| formula | symmetry | method | V/N [A^3/atom] |
|---|---|---|---|
| MoSiO5 | I4mm | r²SCAN+rVV10 | 15 |
| GaMn22B6 | Imm2 | r2SCAN meta-GGA | 11 |
| In2CdGeAs4 | I-42m | r2SCAN meta-GGA | 27 |
| B2O2S | P1 | r²SCAN+rVV10 | 14 |